ZnZrB4C16N16 in P-3m1, no. 164 was studied in r2SCAN+rVV10, where its bulk modulus equals 19 GPa.

Within r2SCAN+rVV10, FeIn8Ga7Sb16 in I-42m, no. 121 is found to have a bulk modulus of 50 GPa.

CuZr4S8 in P3m1, no. 156 was studied in r²SCAN, where its bulk modulus equals 47 GPa.

Within r²SCAN, Pd5Al3 in I4/mmm, no. 139 is found to have a bulk modulus of 173 GPa.

Within r²SCAN, BaCeO3 in Pnma is found to have a bulk modulus of 120 GPa.

Within r²SCAN, PbNd4Te3 in I4/mmm, no. 139 is found to have a bulk modulus of 59 GPa.

Within r²SCAN, LaMoGe3 in P63/mmc, no. 194 is found to have a bulk modulus of 117 GPa.

Th2Cu2In in P4/mbm, no. 127 was studied in r²SCAN, where its bulk modulus equals 90 GPa.